{"compound": "O6SbSr2Tl", "space_group": "R-3", "method": "r2SCAN meta-GGA", "magnetization M [μB/atom]": 0.0}
{"compound": "CdGaSbTe", "space_group": "R3m", "method": "HSE06 hybrid DFT", "magnetization M [μB/atom]": 0.0}
{"compound": "BaMg2RhH8", "space_group": "P42/mmc", "method": "r2SCAN meta-GGA", "magnetization M [μB/atom]": 0.0}
{"compound": "AsSbTe3", "space_group": "C2/m", "method": "r2SCAN+rVV10", "magnetization M [μB/atom]": 0.0}
{"compound": "CaMoO4", "space_group": "F-43m", "method": "r2SCAN meta-GGA", "magnetization M [μB/atom]": 0.0}
{"compound": "orthorhombic SiSe2", "space_group": "Ibam", "method": "r2SCAN+rVV10", "magnetization M [μB/atom]": 0.0}
{"compound": "BiSc6Te4", "space_group": "Cmcm", "method": "r2SCAN meta-GGA", "remark": "the magnetic order is undecided", "magnetization M [μB/atom]": 0.2}
{"compound": "PdSbTe", "space_group": "P2_13", "method": "r2SCAN meta-GGA", "magnetization M [μB/atom]": 0.0}
{"compound": "CrB-type BNi", "method": "r2SCAN meta-GGA", "magnetization M [μB/atom]": 0.0}
{"compound": "Ti3GeO8", "space_group": "C222", "method": "r2SCAN meta-GGA", "magnetization M [μB/atom]": 0.0}
{"compound": "CuSi3Tm3", "space_group": "C2/m", "method": "r2SCAN meta-GGA", "remark": "4f moments left out", "magnetization M [μB/atom]": 0.0}
{"compound": "GdAlO3 perovskite", "space_group": "Pnma", "method": "r2SCAN meta-GGA", "magnetization M [μB/atom]": 0.0}
{"compound": "Co2GeP", "space_group": "P2_1/c", "method": "r2SCAN meta-GGA", "magnetization M [μB/atom]": 0.0}
{"compound": "F7LiO5V4", "space_group": "P1", "method": "r2SCAN+U", "remark": "the magnetic order is undecided", "magnetization M [μB/atom]": 0.0}
{"compound": "CN4Si2", "space_group": "Aea2", "method": "r2SCAN+rVV10", "magnetization M [μB/atom]": 0.0}
{"compound": "Co21Ge2B6", "space_group": "Fm-3m", "method": "r2SCAN meta-GGA", "magnetization M [μB/atom]": 0.9, "expt.": "saturation moment per atom = 0.406 μB (Cr23C6 type)"}